Computed values

VMoSi3Ge (space group Cm), +3% biaxial strain in the (100) plane
functional: r²SCAN
d_max from V to its first coordination shell: 2.687 Å
perpendicular strain ε_⊥ along the (100) normal: -1.071 %

orthorhombic V2Rh3 (space group #71), at 8 GPa
functional: r²SCAN
d_max from V to its first coordination shell: 2.897 Å
(V − V_0)/V_0: -2.934 %

monoclinic VNi (space group #11), -0.8% axial strain in the [010] direction
functional: r²SCAN
d_max from V to its first coordination shell: 2.777 Å
average transverse strain: 0.216 %

orthorhombic vanadium disilicide (space group #70), (100) biaxial strain, ε = -1.5%
functional: r²SCAN
d_max from V to its first coordination shell: 2.652 Å
perpendicular strain ε_⊥ along the (100) normal: 0.528 %